DFT results

| crystal | system | functional | remark | result |
|---|---|---|---|---|
| unmodified ZrO$_{2}$(001) in the monoclinic phase | ordered monolayer of the thiol C4H10S (R-SH → RS* + H*, R = butyl, H* on a surface anion), areal density 2.48 nm⁻², 2-molecule supercell | r2SCAN+rVV10 on rev-vdW-DF2 geometries | this kind of calculation missed its lab check; such changes were mostly too negative; the surface may rebuild to a lower form | change in work function after coating, taken as the vacuum-level step with band bending neglected -0.71 eV |
| bare TiN(100) | ordered monolayer of the carboxylic acid C19H38O2 (R-COOH → RCOO* + ½ H2, R = octadecyl), 3.74 molecules per nm², 1 per cell | r2SCAN+rVV10 on rev-vdW-DF2 geometries | this kind of calculation missed its lab check; such changes were mostly too negative | Φ$_{coated}$ − Φ$_{uncoated}$ 0.25 eV |